formula, space group, theory, per-atom electron population of the occupied Ba(5p) states, "barium 5p band centre (filled states only, Fermi level at zero) [eV]", per-atom electron population of the occupied Cu(3d) states, "copper 3d band centre (filled states only, Fermi level at zero) [eV]", per-atom electron population of the occupied Ga(4s) states, "gallium 4s band centre (filled states only, Fermi level at zero) [eV]"
Ba₈CuGa₂, C2/m, r²SCAN, 6.0, -14.44, 9.9, -2.52, 1.7, -5.37